DFT results

At the DFT-PBE level, orthorhombic CrPSe₂S [Fdd2] shows a net moment of 0.60 μB per atom.
At the r2SCAN+rVV10 level, monoclinic AlLuSe₃ [P2₁/m] shows a net moment of 0.00 μB per atom.
According to DFT (r2SCAN), hexagonal lutetium(III) fluoride [P6₃/m] has a net moment of 0.00 μB per atom.
According to r2SCAN+D4, monoclinic niobium(V) oxytriiodide [C2] has a net moment of 0.00 μB per atom.
According to DFT-PBE, RbI [I4/mcm] has a net moment of 0.00 μB per atom.
At the DFT (r2SCAN) level, monoclinic V₂Ta₄N₃ [C2/m] shows a net moment of 0.00 μB per atom.
At the DFT (r2SCAN) level, monoclinic ScCa₂SbO₆ [P2₁/c] shows a net moment of 0.00 μB per atom.
According to r2SCAN+rVV10, hexagonal PbLiF₃ [P6₃mc] has a net moment of 0.00 μB per atom.
According to DFT (r2SCAN), orthorhombic GaPd₂ [Pnma] has a net moment of 0.00 μB per atom.
At the DFT (r2SCAN) level, orthorhombic Ni₂Sr₂GeN [Immm] (remark: the magnetic order is undecided) shows a net moment of 0.18 μB per atom.
According to hybrid DFT (HSE06), K3Lu(O2)3 [P-62m] has a net moment of 0.00 μB per atom.
According to r2SCAN+rVV10, monoclinic Sr₂P₂Se₆ [P2₁/c] has a net moment of 0.00 μB per atom.